Computed values

Crystal & System & Method & Remark & Result \\
\hline
amorphous In-Ga-Zn oxide (In:Ga:Zn = 1:2:1) & O atom (neighbours Ga at 1.84 Å (which has 4 O), Ga at 1.86 Å (4 O), Zn at 1.89 Å (4 O); 2.48 Å from the defect) at an O vacancy (charge +2; the missing O was bonded to 3 Ga; nearest metals Ga at 2.5 Å, Ga at 2.7 Å, Ga at 3.3 Å, Zn at 3.3 Å and Zn at 3.4 Å), 1 eV broadening, energy scale calibrated to ZnO's measured peak & LAK with a full core hole on r2SCAN geometries & not checked against measurements; a learned potential made the glass; includes a lasting rearrangement of the glass & O K-edge σ$_{abs}$ at peak 1 of 3 1.16 Mb; X-ray absorption cross-section σ at the 2nd of 3 O K-edge peaks 0.72 Mb; O K-edge XANES peak cross-section (peak 3 of 3) 0.41 Mb \\
amorphous InZnO_x (In/Zn = 1/1) & O atom (of a hydroxyl; neighbours In at 2.09 Å (which has 5 O), Zn at 2.21 Å (5 O), In at 2.24 Å (6 O); H at 1.005 Å; 1.0 Å from the defect) at interstitial H (charge +1; as a hydroxyl; nearest metals In at 2.5 Å, In at 2.7 Å, In at 2.7 Å, Zn at 2.8 Å and Zn at 2.9 Å), 1 eV broadening, energy scale calibrated to ZnO's measured peak & r2SCAN with half a core hole & not checked against measurements; a learned potential made the glass; includes a lasting rearrangement of the glass & O K-edge σ$_{abs}$ at peak 1 of 2 0.80 Mb; X-ray absorption cross-section σ at the 2nd of 2 O K-edge peaks 1.29 Mb \\
a-InGaZnO$_{4}$ & O atom (of a hydroxyl; neighbours Ga at 1.88 Å (which has 4 O), Zn at 2.09 Å (5 O), Zn at 2.25 Å (5 O); H at 0.974 Å; 0.97 Å from the defect) at interstitial H (charge +1; as a hydroxyl; nearest metals Ga at 2.4 Å, Zn at 2.5 Å, Zn at 2.7 Å, Zn at 2.8 Å and Ga at 3.0 Å), 1 eV broadening, energy scale calibrated to ZnO's measured peak & r2SCAN with a full core hole & not checked against measurements; a learned potential made the glass & O K-edge σ$_{abs}$ at peak 1 of 2 1.94 Mb; X-ray absorption cross-section σ at the 2nd of 2 O K-edge peaks 0.70 Mb \\
amorphous 2:1:1 indium-gallium-zinc oxide & O atom (neighbours Zn at 1.93 Å (which has 4 O), Zn at 1.95 Å (4 O), In at 2.14 Å (6 O), Ga at 2.16 Å (5 O); 3.12 Å from the defect) at an O vacancy (charge 0; the missing O was bonded to 1 Ga and 2 Zn; nearest metals Ga at 1.6 Å, Zn at 1.6 Å, Zn at 2.8 Å, Zn at 3.0 Å and Zn at 3.3 Å), 1 eV broadening, energy scale calibrated to ZnO's measured peak & r2SCAN with a full core hole & not checked against measurements; a learned potential made the glass & O K-edge σ$_{abs}$ at peak 1 of 4 0.79 Mb; X-ray absorption cross-section σ at the 2nd of 4 O K-edge peaks 0.93 Mb; O K-edge XANES peak cross-section (peak 3 of 4) 0.83 Mb; O K-edge NEXAFS peak height (absolute cross section, 4th of 4 peaks) 0.78 Mb \\
amorphous 1:1:4 indium-gallium-zinc oxide & O atom (neighbours Zn at 1.93 Å (which has 4 O), Zn at 1.94 Å (4 O), Zn at 1.97 Å (4 O), Zn at 2.08 Å (5 O)), defect-free, quenched sample 1, 1 eV broadening, energy scale calibrated to ZnO's measured peak & LAK with a full core hole on r2SCAN geometries & not checked against measurements; a learned potential made the glass & O K-edge σ$_{abs}$ at peak 1 of 4 0.94 Mb; X-ray absorption cross-section σ at the 2nd of 4 O K-edge peaks 0.92 Mb; O K-edge XANES peak cross-section (peak 3 of 4) 0.47 Mb; O K-edge NEXAFS peak height (absolute cross section, 4th of 4 peaks) 0.44 Mb \\
amorphous 4:1:1 indium-gallium-zinc oxide & mean spectrum of 32 random O atoms, defect-free, 1 eV broadening, energy scale calibrated to ZnO's measured peak & LAK with a full core hole on r2SCAN geometries & not checked against measurements; a learned potential made the glass & O K-edge σ$_{abs}$ at peak 1 of 2 0.91 Mb; X-ray absorption cross-section σ at the 2nd of 2 O K-edge peaks 0.73 Mb \\
amorphous 3:1:2 indium-gallium-zinc oxide & O atom (neighbours Zn at 1.91 Å (which has 4 O), Zn at 1.96 Å (4 O), In at 2.21 Å (6 O), In at 2.37 Å (6 O)), defect-free, quenched sample 2, 1 eV broadening, energy scale calibrated to ZnO's measured peak & LAK with a full core hole on r2SCAN geometries & not checked against measurements; a learned potential made the glass & O K-edge σ$_{abs}$ at peak 1 of 3 1.08 Mb; X-ray absorption cross-section σ at the 2nd of 3 O K-edge peaks 1.02 Mb; O K-edge XANES peak cross-section (peak 3 of 3) 0.45 Mb \\
amorphous In-Ga oxide (In:Ga = 3:1) & O atom (neighbours In at 2.12 Å (which has 5 O), In at 2.15 Å (5 O), In at 2.20 Å (5 O), In at 2.27 Å (6 O)), defect-free, quenched sample 4, 1 eV broadening, energy scale calibrated to ZnO's measured peak & r2SCAN with half a core hole & not checked against measurements; a learned potential made the glass & O K-edge σ$_{abs}$ at peak 1 of 3 1.13 Mb; X-ray absorption cross-section σ at the 2nd of 3 O K-edge peaks 0.91 Mb; O K-edge XANES peak cross-section (peak 3 of 3) 0.98 Mb \\